Compound & Space group & Case & Functional & Result \\
\hline
rhombohedral ordered Sn0.5Ge0.5S0.5Te0.5 & No. 160 & (11-20) surface plane, 8.3 Å thick film & r²SCAN & valence band maximum below the vacuum level 4.79 eV \\
VNi2 & - & film with its surfaces parallel to the (001) planes, thickness ≈ 8 Å & GGA-PBEsol & electron work function 5.00 eV \\
cubic Laves phase SrPd2 & No. 227 & Ba_Sr center, Ba doping level: 12.5% & GGA-PBE & density of states within about 0.4 eV of the Fermi energy 0.413 states/eV per atom \\
orthorhombic W2MoSi6 & No. 21 & - & GGA-PBEsol & enthalpy of formation -0.45 eV atom⁻¹ \\